DFT results

r²SCAN predicts that an ordered alloy with Te substituting for 1 of 16 Ru atoms in Ru (P63/mmc, no. 194) (neutral Ru15Te cell of symmetry P-6m2) has an average lattice constant a (per host unit cell) of 2.725 angstrom and a mean cell parameter c, normalised to the host cell of 4.316 angstrom. GGA-PBEsol gives an ordered alloy with Li substituting for 1 of 16 W atoms in W (Im-3m, no. 229) (neutral W15Li cell of symmetry Pm-3m) an average lattice constant a (per host unit cell) of 3.140 angstrom. RPBE predicts that an ordered alloy with O substituting for 1 of 8 N atoms in AlN (P63mc, no. 186) (wurtzite structure, neutral Al8N7O cell of symmetry Cm) (remark: may be of another magnetic state) has an average lattice constant a (per host unit cell) of 3.152 angstrom and a mean cell parameter c, normalised to the host cell of 5.122 angstrom. r²SCAN gives an ordered alloy with O substituting for 1 of 8 N atoms in TiN (Fm-3m, no. 225) (neutral Ti8N7O cell of symmetry Fm-3m) an average lattice constant a (per host unit cell) of 4.240 angstrom.